Calculated properties

Task: estimate the r2SCAN+rVV10 result for the reaction Mn* + Cl* + HBr(g) → MnBr* + HCl(g) at a top Mn atom (originally bonded to 5 Cl) on MnCl2(10-14) surface (periodic surface cell, 1.58 nm² in area) (remark: not checked against measurements).
Answer: reaction energy of the ligand's uptake -0.11 eV

Q: What does HISS give for V_O + F near the HfO2/Si(001) interface (a-HfO2 region, 1.1 Å from interface 1 (top face of Si(001) facing HfO2)) (remark: one site in one model; not checked against measurements)?
A: The binding energy (positive if bound) relative to a free F atom (Fermi level at the VBM of Si) is 6.43 eV and the binding energy (positive if bound) relative to a free F atom (Fermi level at mid-gap of Si) is 5.73 eV.

Task: estimate the HSE06 ΔSCF on r2SCAN+rVV10 geometries result for an O atom (in C6H18N3O3Zr; bonded to 2 O; accepting an H bond from O) of the adsorbed product of the step O-Zr(NMe2)3* + O3 → O-Zr(NMe2)2(NMeCH2-OOOH)* (earlier: Zr(NMe2)4 binds at O-H and loses NMe2 as HNMe2) on silanol-terminated SiO2 (α-cristobalite, (101) face) with 4.9 single ≡Si–OH sites per nm² (adsorbate coverage of 0.61 per nm²) (remark: its lab check passed, but had no case like this; the product may have lower forms; less sure, as electrons probably drifted into a level that the hole pulls down).
Answer: core-level O 1s binding energy (from the vacuum level of the adsorbate-free surface, calibrated to one measured line) 540.83 eV and core-level O 1s binding-energy shift (relative to the substrate's own line) 2.88 eV

Task: estimate the DD-PBE0 on HSE06 geometries result for W on Zr's site in monoclinic ZrO2 (P21/c) (charge +1, spin 1/2, about C1 symmetry, nucleus: O with 1 W at 1.91 Å and 2 Zr at 2.18 to 2.21 Å, 1.91 Å from the atom with the most spin).
Answer: isotropic ¹⁷O hyperfine coupling a 3.17 MHz, axial ¹⁷O hyperfine coupling b (A∥ = a + 2b) -6.31 MHz, quadrupole coupling eQVzz/h of ¹⁷O 2.73 MHz and net spin on the atom (in its Voronoi cell) 0.033 electrons

Task: estimate the DFT (r2SCAN) result for an O atom (bonded to 3 Ga; 3.97 Å from the defect) (the lower in shift of 2 such) at interstitial H (charge -1; as a hydroxyl; nearest metals Ga at 2.4 Å, Ga at 2.6 Å, Ga at 2.6 Å, Ga at 2.7 Å and Ga at 2.8 Å) in amorphous Ga2O3 (remark: not checked against measurements; a learned potential made the glass; metals trap two of the electrons; includes a lasting rearrangement of the glass; without the cell's charged background, about 0.2 eV higher per unit of positive charge; with the core hole its sign may differ).
Answer: initial-state O 1s binding-energy shift (relative to its element's mean in the defect-free film) -0.42 eV and initial-state O 1s binding-energy shift (relative to the same atom without the defect) 0.18 eV

Task: estimate the rev-vdW-DF2 result for an ordered monolayer of the amine C8H19N (R-NH2 → RNH2*, R = octyl) on bare CoSi2(111), ending in a Si-Co-Si trilayer (5.47 molecules per nm², 2 per cell) (remark: not checked against measurements).
Answer: work function of the uncoated surface 5.31 eV

Task: estimate the HSE06-D3(BJ)//r2SCAN+rVV10 result for the etch step (*NH)2(*O)SiF + HF(g) + NH3(g) → (*NH)2SiF2 + *OH + NH3(g) (HF breaking the Si-O back bond, with NH3 as the proton's relay) on NH2/OH/NH-terminated a-Si2N2O (1.7, 3.4 and 3.4 groups/nm², respectively) (at the Si initially coordinated to one F (1.59 Å), one O (1.64 Å) and two N (1.69, 1.71 Å), cleavage of its 1.64 Å bond, 1.18 nm² surface cell) (remark: r2SCAN+rVV10 missed its lab check on barriers; a proton is already shared or passed in the adsorbed state; its edge-sharing tetrahedra may be unusually reactive; one patch of a glass that a learned potential made; one site of one small amorphous model; the surface is metastable, as it has a lower form).
Answer: activation barrier (from the adsorbed state) 1.29 eV

Q: What does binary-encounter-Bethe (BEB) theory on G0W0 levels//ωB97X-D3(BJ) give for gaseous SiCl3(NiPr2) (name: trichloro(diisopropylamino)silane) (remark: not checked against measurements)?
A: The electron energy at the peak of the ionization cross section is 72 eV.

Task: estimate the r2SCAN on HSE06 geometries result for Al on Ti's site next to Ga on Ti's site in rutile TiO2 (P42/mnm) (charge -1, spin 1/2, about C1 symmetry, nucleus: O with 2 Ti at 1.89 to 1.99 Å and 1 Al at 1.94 Å, 2.69 Å from the atom with the most spin, mean of 2 alike) (remark: this charge is never the stable one; in a test radical the isotropic part was over 25% off the all-electron value).
Answer: isotropic ¹⁷O hyperfine coupling a -7.54 MHz and axial ¹⁷O hyperfine coupling b (A∥ = a + 2b) -6.14 MHz

Q: What does DFT (r2SCAN) give for an In atom (bonded to 4 O; 2.84 Å from the defect) at an O vacancy holding one H (charge -1; as H on metal; the missing O was bonded to 3 In and 1 Zn; nearest metals Zn at 2.1 Å, In at 2.3 Å, In at 2.5 Å, In at 2.5 Å and In at 2.8 Å) in low-density a-InGaZnO4 (ρ = 5.53 g/cm³) (remark: not checked against measurements; a learned potential made the glass; it may ionize in a larger cell; metals trap two of the electrons, and in HSE06 such forms are almost never as stable as charge +1; without the cell's charged background, about 0.2 eV higher per unit of positive charge; with the core hole its sign may differ)?
A: The initial-state In 1s binding-energy shift (relative to its element's mean in the defect-free film) is 0.08 eV and the initial-state In 1s binding-energy shift (relative to the same atom without the defect) is 0.10 eV.

Task: estimate the rev-vdW-DF2 result for the band of the symmetric Ru-C stretch of CH3 bonded to three Ru (one mode per cell) at the reacting site after the step OMe* → O* + CH3* (earlier: OMe is adsorbed alone) on pristine Ru(0001) (computational cell 1.0 nm² in area) (remark: the product may have lower forms).
Answer: mean length of the stretching bonds 2.290 Å

Task: estimate the LAK on r2SCAN geometries result for an In atom (bonded to 5 O at 2.07 to 2.34 Å) in amorphous In-Ga-Zn-O (In:Ga:Zn = 2:3:1) (quenched, defect-free, sample ID 8) (remark: such values missed their lab check, which had only other elements; a learned potential made the glass).
Answer: quadrupole coupling C_Q of ¹¹⁵In 297 MHz

Q: What does transition-state theory on PBEsol with r2SCAN+rVV10's prefactor give for an isolated S adatom on Au(100) (remark: the same calculation in r2SCAN+rVV10 missed its lab check on barriers)?
A: The rate per path of hopping in the easiest direction (25 °C) is 4300 s⁻¹, the rate per path of hopping in the easiest direction (100 °C) is 240000 s⁻¹, the rate per path of hopping in the easiest direction (250 °C) is 2.3e+07 s⁻¹ and the rate per path of hopping in the easiest direction (400 °C) is 2.8e+08 s⁻¹.

Q: What does PW6B95-D3(BJ)//ωB97X-D3(BJ) give for the protolytic elimination of HI from Ta(CH3O)I4 + CH3OH to form Ta(CH3O)2I3 in the gas phase (remark: the same calculation in ωB97M-V missed its lab check on activation energies)?
A: The activation enthalpy at 298 K (from separated reactants, singlet path) is -8.0 kJ/mol.

Q: What does PBEsol ΔSCF on r2SCAN+rVV10 geometries give for a C atom (in C2H8AlN2; bonded to 3 H and C) of the adsorbed product of the step N-AlEt2* + N2H4 → N-AlEt(NHNH2)* + C2H6 (earlier: AlEt3 monomer binds at N-H and loses Et as C2H6) on AlN(10-10) with coadsorbed NH2 and H, one on each first-layer Al and N atom, respectively (adsorbate coverage of 1.08 per nm²) (remark: not checked against measurements; the product may have lower forms)?
A: The core-level C 1s binding-energy shift (relative to C bonded to 3 H and C in gaseous AlEt3) is -1.48 eV.

Q: What does r2SCAN+rVV10 give for a short-circuited Ir(001)/PbZr0.5Ti0.5O3(001)/Ir(001) capacitor with a tetragonal P4mm film (16 cation planes thick, ending in (Zr,Ti)O2 below and PbO above, ordered alloy, fcc Ir strained to fit the film, abrupt single-domain model, polarized away from the top interface) (remark: not checked against measurements)?
A: The out-of-plane strain in the film's middle (relative to the bulk at the same in-plane lattice) is -0.9 % and the mean out-of-plane polar cation-anion offset in the bulk is 0.42 Å.

Task: estimate the optB88-vdW//rev-vdW-DF2 result for the reaction CpH* → (Cp)* + H* on Mo/Si-terminated tetragonal MoSi2(110) (remark: not checked against measurements).
Answer: reaction energy (each species adsorbed separately) 0.40 eV

Task: estimate the binary-encounter-Bethe (BEB) theory on G0W0 levels//ωB97X-D3(BJ) result for gaseous TaCl3(OiPr) (name: trichloro(isopropoxo)tantalum) (remark: not checked against measurements).
Answer: total electron-impact ionization cross section at 50 eV 23.8 Å², total electron-impact ionization cross section at 70 eV 25.1 Å², total electron-impact ionization cross section at 100 eV 24.3 Å², total electron-impact ionization cross section at 200 eV 19.1 Å², total electron-impact ionization cross section at 500 eV 11.1 Å² and total electron-impact ionization cross section at 1000 eV 6.73 Å²

Task: estimate the PBEsol + non-self-consistent spin-orbit coupling on rescaled r2SCAN geometries result for a free-standing 0.64 nm thick (111) film of tantalum monocarbide (#225) (5 atomic planes, both outermost planes Ta, [1-21] transport at 300 K) (remark: not checked against measurements).
Answer: ballistic conductance per width 7.77 G₀/nm, ballistic conductance per cross-sectional area 0.939 ×10¹⁵ S/m², ratio to the bulk's ballistic conductance per area 0.844 and ratio to the bulk's conductivity (at the same constant relaxation time) 0.368

Task: estimate the RPBE result for a single Co atom adsorbed at a close-packed step of Ir(100) (remark: the same calculation in r2SCAN+rVV10 missed its lab check on barriers).
Answer: hopping barrier on the upper terrace 0.854 eV, hopping barrier along the step's foot 0.767 eV, barrier for descending the step by a hop, from its upper edge 1.029 eV, Ehrlich-Schwoebel barrier by a hop (descent saddle less terrace saddle) 0.237 eV, barrier for descending the step by exchange, from its upper edge 1.418 eV and Ehrlich-Schwoebel barrier by exchange (descent saddle less terrace saddle) 0.626 eV

Q: What does DFT (r2SCAN) give for a Se atom occupying a N lattice site in GaAl7N8 (#8) (chemically ordered alloy, 4b position with a first shell of 3 Al and 1 Ga at a mean radius of 1.90 Å) (remark: this charge state isn't settled)?
A: The distance from the Se atom to its nearest neighbour, Al (charge 0) is 2.28 Å and the displacement of the Se atom from the lattice site (charge 0) is 0.19 Å.

Task: estimate the DFT (r2SCAN) result for Zr at the coincidence interface of Rh(111) with N-terminated TiN(111) (one solute atom per 1.00 nm², matched at 16:13 surface cells, rotated by 13.9°, TiN strained by -0.4% and -0.4%) (remark: this method missed its lab check; an idealized interface, with no sites tried inside the TiN; the host has moments that may be an artifact).
Answer: Rice-Wang change in the work of separation per solute atom (negative if embrittling) (solute on the TiN fracture surface) -0.07 eV and change in the work of separation per area (solute on the TiN fracture surface) -0.01 J/m²

Q: What does HSE06 ΔSCF on r2SCAN+rVV10 geometries give for a C atom (bonded to 3 H and Al, and to Ga of the surface) of intact adsorbed AlMe3 on pristine GaAs(110) (adsorbate coverage of 0.74 per nm²) (remark: its lab check passed, but had no case like this)?
A: The core-level C 1s binding energy (from the vacuum level of the adsorbate-free surface, calibrated to one measured line) is 288.93 eV.

Task: estimate the HSE06 on r2SCAN+rVV10 geometries result for Hf0.25Zr0.75O2:La (Pca2₁, 6.25% cation-site substitution, 1.56% of O sites vacant for charge balance) (zero stress, one Zr23Hf7La2O63 SQS supercell, coherent switching path through the t-phase).
Answer: calculated band gap (at the transition state) 5.01 eV

Q: What does B3LYP-D4/C-PCM give for the second transition state for hydrolysis of the Si–Ge bond in the SiGe cluster model Si(OH)3-Ge(GeH3)3 in water (3 further explicit waters, in pure water, associative path; at this point: Si-Ge breaks)?
A: The Si-Ge distance (bond to the leaving group) is 3.026 Å and the magnitude of the imaginary frequency is 75 cm-1.

Task: estimate the r2SCAN+rVV10 result for a short-circuited TiN(111)/Al0.67Sc0.33N(0001)/TiN(111) capacitor with a wurtzite film and Ti-terminated electrodes (8 cation planes thick, ordered alloy with zigzag chains of the rarer cation, rock-salt TiN strained to fit the film, single domain, with Si in place of all the outermost cations at its top interface, polarized toward the top interface) (remark: not checked against measurements; the electrode is strained by up to 5.6%).
Answer: shift of the top interface's electron barrier from the stoichiometric interface's 0.12 eV

Task: estimate the rev-vdW-DF2 result for the band of the antisymmetric C-H stretch of CH3 bonded to Si (2 modes per cell) at the reacting site after the step SiH3CH3(g) → SiH3* + CH3* (at two bonded surface atoms (bare Si and bare Si)) on H-terminated Si(110) (apart from the reaction site) (computational cell 1.3 nm² in area) (remark: not checked against measurements; the product may have lower forms).
Answer: infrared intensity (per cell, field normal to the surface) 0.0 km/mol

Q: What does r2SCAN with HSE06 band edges give for a Re atom occupying an Al lattice site in ScAl7N8 (#8) (alloy with ordered site occupancy, 2a crystallographic site with 4 adjacent nitrogen atoms, 1.91 Å away on average) (remark: spin-orbit coupling matters here, and is left out; less sure for a partly filled d or f shell; a charge may not be stable; an unsure finite-size correction; the carriers may be the host's own; the host's gap may be too narrow)?
A: The transition level above valence band (+4/+3) is 0.29 eV and the transition level below conduction band (+4/+3) is 5.05 eV.

Q: What does hybrid DFT (HSE06) give for a C atom occupying an O lattice site in rutile stannic oxide (#136) (charge +3, spin 1/2, about C1 symmetry, nucleus: Sn with 6 O at 1.98 to 2.29 Å, 3.16 Å from the atom with the most spin) (remark: this charge is never the stable one; a lower, rearranged state exists; the isotropic part lacks core polarization)?
A: The principal ¹¹⁹Sn hyperfine value (smallest in size) is -99.1 MHz, the principal ¹¹⁹Sn hyperfine value (middle in size) is -100 MHz and the principal ¹¹⁹Sn hyperfine value (largest in size) is -120 MHz.

Task: estimate the DFT (r2SCAN) result for Mn(i) diffusion in tantalum mononitride (#189) (remark: not checked against measurements; may not be converged with the cell's size; a lower path may be missing).
Answer: solution energy at the highest saddle (against bulk Mn) 8.71 eV

Task: estimate the PBE0-D3(BJ)/SMD//B3LYP-D4 result for OH⁻-mediated Si–O bond scission in the SiO2 model cluster Si(OH)3-OSi(OSiH3)3 in water (3 extra explicit H2O, [etchant] = 1 M, associative pathway) (remark: this method missed its lab check).
Answer: Gibbs energy of the reactant complex relative to the separated reactants (25 °C) -19.7 kJ/mol, Gibbs energy of the first transition state relative to the separated reactants (Si-O forms and H transfer, 25 °C) 40.1 kJ/mol, Gibbs energy of the intermediate relative to the separated reactants (adduct, 25 °C) 10.7 kJ/mol, Gibbs energy of the second transition state relative to the separated reactants (Si-O breaks, 25 °C) 24.1 kJ/mol and Gibbs energy of the product complex relative to the separated reactants (25 °C) -18.8 kJ/mol

Q: What does DFT (r2SCAN) give for Si_2O≡Si dangling bond near the Si(001)/Al2O3 interface (0.6 Å into the Si from interface 2, the lower (001) face of Si against Al2O3, total charge 0, reaction: Si-H + H′2 → Si-H′ + HH′) (remark: one path at one site in one model; the same calculation in HSE06 missed its lab check)?
A: The forward barrier is 1.98 eV, the reverse barrier is 1.99 eV and the reaction energy (final less initial state) is -0.02 eV.